With DFT (r2SCAN), we obtain for Hg3V2O6 (P-1) an E_form of -1.71 eV/atom.
Calculations on O6 W1 Y2 (P321, trigonal) with hybrid DFT (HSE06) yield an E_form of -3.12 eV/atom. Experiment gives O6 W1 Y2 (P2/c) a formation enthalpy of -2929 kJ/mol.